Task: estimate the PET-OMAD-S (machine-learned potential) result for BaSr2Hg3 (P-3m1).
Answer: bulk modulus 29 GPa